Ti2Pt2Pd2InAl [P-4m2] / MACE-MPA-0 (machine-learned potential) (remark: doubtful: it relaxed to a cell whose proportions differ from the given one's by over 8%) / bulk modulus K: 150 GPa
YAgNiGe2 [I-4m2] / DFT-PBEsol / bulk modulus K: 115 GPa
FeRuIr6 [Cmmm] / DFT-PBEsol (remark: not the ground state) / bulk modulus K: 336 GPa
MgP2 [Pna21] / MACE-MPA-0 (machine-learned potential) / bulk modulus K: 56 GPa
HfZrB2 [Amm2] / DFT-PBEsol / bulk modulus K: 188 GPa
LaIn2Al [P4/mmm] / DFT-HSE06 / bulk modulus K: 58 GPa
ZrTiSe3Te [P3m1] / rVV10 / bulk modulus K: 34 GPa
Ba2ZrGeO6 [P4/mmm] / MACE-MPA-0 (machine-learned potential) / bulk modulus K: 144 GPa
ZrNiZnAl [P-3m1] / PET-OMat-S (machine-learned potential) / bulk modulus K: 117 GPa
PdPt5Cu2 [I4/mmm] / EAM (force field) / bulk modulus K: 256 GPa
AgCuSn [I4/mmm] / DFT-PBEsol / bulk modulus K: 89 GPa
Mg4Hg2Se2TeS3 [C2] / SevenNet-0 (machine-learned potential) / bulk modulus K: 44 GPa
LiCaP [P63/mmc] / MACE-MPA-0 (machine-learned potential) / bulk modulus K: 46 GPa
CaAl2B2O7 [R32] / DFT-PBEsol / bulk modulus K: 103 GPa
HfTiSe4 [Pmn21] / DFT-PBEsol / bulk modulus K: 38 GPa
Ca2GeI6 [R-3m] / HSE06+D3(BJ) / bulk modulus K: 18 GPa